Calculated properties

BEEF-vdW on rev-vdW-DF2 geometries run on bare Al(111), ordered monolayer of the carboxylic acid C5H10O2 (R-COOH → RCOO* + ½ H2, R = butyl), 4.84 molecules per nm², 1 per cell (remark: this kind of calculation missed its lab check; such changes were mostly too negative; a thicker slab binds a little more weakly) finished: change in work function on coating = -1.69 eV
DD-r²SCAN run on monoclinic hafnium oxide, C atom occupying an O lattice site paired with a Sc atom occupying a Hf lattice site (CO–ScHf), in its lowest form at each charge (remark: not checked against measurements) finished: lowest principal value of the elastic dipole (positive if it expands the crystal) (charge +3, Fermi level at the valence band top) = -0.9 eV, middle principal value of the elastic dipole (positive if it expands the crystal) (charge +3, Fermi level at the valence band top) = 8.6 eV, highest principal value of the elastic dipole (positive if it expands the crystal) (charge +3, Fermi level at the valence band top) = 11.1 eV
r²SCAN run on amorphous In-Ga-Zn-O (In:Ga:Zn = 1:1:2), O atom (bonded to 1 In, 1 Ga and 2 Zn; 2.99 Å from the defect) at interstitial H (charge +1; as a hydroxyl; nearest metals Zn at 2.4 Å, Zn at 2.4 Å, Zn at 2.5 Å, In at 2.7 Å and Zn at 2.8 Å) (remark: not checked against measurements; a learned potential made the glass; includes a lasting rearrangement of the glass; without the cell's charged background, about 0.2 eV higher per unit of positive charge; with the core hole its sign may differ) finished: initial-state O 1s binding-energy shift (relative to its element's mean in the defect-free film) = 0.64 eV, initial-state O 1s binding-energy shift (relative to the same atom without the defect) = -0.04 eV
DD-r²SCAN run on α-quartz SiO2 (P3221), S on O's site next to Zr on Si's site, net spin 1 μB at charge +3 and 0 μB at charge +2, in a metastable form at charge +3 (remark: it has rearranged away from the named sites; an unsure charge correction; such values missed their lab check) finished: emission width at 0 K (electron capture at charge +3) = 0.66 eV